Simulation summary

r²SCAN run on SrReF6 (Fm-3m) finished: magnetization M = 0.00 Bohr magnetons per atom